Computed values

crystal, space group, theory, remark, alloy formation enthalpy from the P4/mmm parent compounds Fe2CoNi and Al2CoNi [meV atom⁻¹]
Al3FeCo2Ni2, I4mm, revPBE, doubtful: it includes the strain energy of another functional's geometry, -23.22